First-principles data

Within B3LYP-D4/C-PCM, TS2 of aqueous Si-N scission by HF₂⁻ (silicon nitride modeled as the cluster Si(OH)₃-NHSiH₃) (2 further explicit waters, etchant at 1 mol/L, associative path; at this point: 2 H transfers) is found to have a Si-N distance (bond to the leaving group) of 1.817 Å and a magnitude of the imaginary frequency of 1060 cm-1. A vacancy–zirconium defect pair (V_Ga–Zr_Ga) in β-Ga₂O₃ (on Ga bonded to 4 O at 1.84 Å on average and Ga bonded to 4 O at 1.84 Å on average, magnetization 2 μB per cell at charge +2 and 1 μB per cell at charge +1) was studied in HISS (remark: the same atoms are lower as another defect; one charge is never the lowest (negative U); the pair isn't bound at some charges; this method missed its lab check), where its transition level above valence band (+2/+1) equals 1.80 eV and its transition level below conduction band (+2/+1) equals 3.59 eV. Within HSE06, mercury on the aluminum site in α-Al₂O₃ (charge +2, spin 1/2, about C1 symmetry, nucleus: Hg with 6 O at 2.00 to 2.18 Å, part of the defect, 2.18 Å from the atom with the most spin) (remark: the isotropic part lacks core polarization) is found to have a principal ¹⁹⁹Hg hyperfine value (smallest in size) of -1065 MHz, a principal ¹⁹⁹Hg hyperfine value (middle in size) of -1355 MHz and a principal ¹⁹⁹Hg hyperfine value (largest in size) of -1368 MHz. Nitrogen on the oxygen site in anatase TiO₂ (total spin moment of 1 μB in the +6 charge state and 0 μB in the +5 charge state, with a metastable structure in the +5 charge state) was studied in HISS (remark: it has rearranged away from the named sites; one charge is never the lowest (negative U); an unsure charge correction; such values missed their lab check), where its relaxation energy (charge +6, from the geometry of charge +5) equals 1.87 eV, its Huang Rhys factor (charge +6, from the geometry of charge +5) equals 61, its effective phonon energy (charge +6, along the +6/+5 configuration coordinate) equals 28 meV, its relaxation energy (charge +5, from the geometry of charge +6) equals 2.01 eV, its Huang Rhys factor (charge +5, from the geometry of charge +6) equals 54 and its effective phonon energy (charge +5, along the +6/+5 configuration coordinate) equals 35 meV. Within r²SCAN+rVV10, a 6-atom Co cluster on α-cristobalite SiO2(101) with 4.9 NH2 per nm² (lowest flat-lying form) (remark: the surface is metastable, as it has a lower form; the flat form isn't level) is found to have a shortest Co-Co distance within the cluster of 2.23 Å, a shortest distance to a surface N atom of 2.00 Å, a net Bader charge on the cluster of 0.01 e, a net Hirshfeld spin moment on the cluster of 12.0 μB and an adhesion energy against the free cluster frozen in this shape (positive if bound) of 2.58 eV. Oxygen in an interstitial position in BiSbTe₃ (P2/m) (ordered alloy) was studied in DD-RSH-CAM, where its distance from the O atom to its nearest neighbour, Te (charge 0) equals 1.92 Å and its distance from the O atom to its nearest neighbour, Sb (charge -2) equals 2.03 Å. A Ga atom (bonded to 4 O; 2.70 Å from the defect) at an O vacancy with one H 3.9 Å away (charge -1; as H on metal; the missing O was bonded to 2 In and 1 Ga; the metals nearest to the vacant site are In at 1.6 Å, In at 2.0 Å, In at 2.9 Å, In at 3.5 Å and Ga at 3.5 Å) in low-density amorphous InGaZnO₄ (5.24 g/cm³) was studied in r2SCAN (remark: not checked against measurements; a learned potential made the glass; metals trap two of the electrons, and in HSE06 such forms are almost never as stable as charge +1; without the cell's charged background, about 0.2 eV higher per unit of positive charge; with the core hole its sign may differ), where its initial-state Ga 1s binding-energy shift (relative to its element's mean in the defect-free film) equals -0.15 eV and its initial-state Ga 1s binding-energy shift (relative to the same atom without the defect) equals -0.69 eV. A Zn atom (bonded to 4 O; 3.54 Å from the defect) at interstitial H (charge -1; as a hydroxyl; nearest metals In at 2.6 Å, In at 2.6 Å, Ga at 2.7 Å, Ga at 2.8 Å and Ga at 3.0 Å) in amorphous phase of In-Ga-Zn-O with 1:2:1 cation stoichiometry was studied in r2SCAN (remark: such values missed their lab check; a learned potential made the glass; metals trap two of the electrons, and in HSE06 such forms are almost never as stable as charge +1; includes a lasting rearrangement of the glass), where its quadrupole coupling C_Q of ⁶⁷Zn equals 10.8 MHz and its field-gradient asymmetry η equals 0.72. Within r²SCAN+rVV10, Al dopant on the Hf site at the 180° (010) domain wall in orthorhombic Pca2_1 HfO₂ (tetragonal pattern maintained, polar layers aligned, -1% biaxial strain orthogonal to the polar axis, defect charge q = -1, located at (0, 0, 0) of the non-polar parent cell, one defect per 53 Å² of wall) is found to have a shortest bond of Al (at its best place at the wall) of 1.82 Å, a Bader charge of Al (at its best place at the wall) of 2.59 e, a shortest bond of Al (in its preferred domain) of 1.85 Å and a Bader charge of Al (in its preferred domain) of 2.59 e. Within RPBE, Al₃Ni₂ (P-3m1) (D5₁₃, shear plane (0001), shear direction [-12-10], other five stress components held at zero) (remark: the indices depend on the axes' setting, which may be turned 180° about c from the usual one) is found to have a true shear stress (at 18.4% shear strain) of 12.5 GPa, a true shear stress (at 19.2% shear strain) of 12.4 GPa, a true shear stress (at 20.1% shear strain) of 11.9 GPa and a true shear stress (at 21% shear strain) of 8.56 GPa. The reaction Al-O + HF → Al-F + H-O of one molecule with one Al-O bond in vitreous MgAl₂O₄ (for one 1.76 Å Al–O bond chosen for a low-energy transition state, attacked Al bonded to 4 O, leaving O bonded to 2 Al and 1 Mg at 109° and 151° to that bond) was studied in transition-state theory on r²SCAN+rVV10 (remark: not checked against measurements; a learned potential made the glass; other bonds change too; includes the molecule's move from another atom, where it may react more easily; rough, as the saddle's unstable mode wasn't resolved; the attacked bond doesn't fully break; a higher saddle may lie on the way; no tunnelling or back reaction), where its log10 of the prefactor in s⁻¹ (including the zero-point term, 25 °C) equals 12.5, its log10 of the prefactor in s⁻¹ (including the zero-point term, 400 °C) equals 12.6 and its log10 of the prefactor in s⁻¹ (including the zero-point term, 900 °C) equals 12.6. A recoiling As atom in AlAs (F-43m) (bonded to 4 Al, 144-atom cell at 0 K, kicked along [-0.2 -1 -0.57], 29° from pointing at a bonded neighbour, on a line that passes 1.2 Å from the Al atom 2.1 Å ahead, one trajectory after a recoil of 29.7 eV) was studied in PBEsol on r²SCAN geometries (remark: not checked against measurements), where its potential energy over the perfect crystal's (at the trajectory's highest frame) equals 20.59 eV. A sulfur–fluorine defect pair (S_O–F_O) in monoclinic HfO₂ (lowest-energy configuration for each charge state) was studied in HSE06 (remark: not checked against measurements), where its lowest principal value of the elastic dipole (positive if it expands the crystal) (charge -1, Fermi level at the valence band top) equals 7.8 eV, its middle principal value of the elastic dipole (positive if it expands the crystal) (charge -1, Fermi level at the valence band top) equals 14.6 eV and its highest principal value of the elastic dipole (positive if it expands the crystal) (charge -1, Fermi level at the valence band top) equals 21.9 eV. an interface-adjacent H interstitial in the Si₃N₄/GaN(1-100) heterostructure (4.6 Å from interface 2 in a-Si₃N₄, bonded to 1 N for q = +1 and to 1 Si for q = -1) was studied in HSE06 (remark: one site in one model; one charge is only metastable; this method missed its lab check), where its transition level above valence band of GaN (+1/0) equals 6.10 eV, its transition level below conduction band of GaN (+1/0) equals -2.89 eV, its transition level above valence band of amorphous Si3N4 (+1/0) equals 5.17 eV, its transition level below conduction band of amorphous Si3N4 (+1/0) equals -0.73 eV, its transition level above valence band of GaN (+1/-1) equals 3.85 eV and its transition level below conduction band of GaN (+1/-1) equals -0.64 eV. Within PBE0-D3(BJ)/SMD//B3LYP-D4, the breaking of the germanium-germanium bond in Ge(GeH₃)₂(OH)-GeH₃ (a molecular model of germanium) by the NH₂O⁻ ion in water (3 additional explicit water molecules, 1 M etchant, associative mechanism) (remark: this method missed its lab check; no saddle was found, so a constrained structure stands in for it) is found to have a Gibbs energy of the second transition state relative to the separated reactants (Ge-Ge breaks, 25 °C) of 70.6 kJ/mol. Within r²SCAN+rVV10, an isolated P atom on free-standing pristine single-layer 1H-WS₂ (permeation TS) (remark: the spin state depends on the k-mesh) is found to have a net spin moment of 1 μB.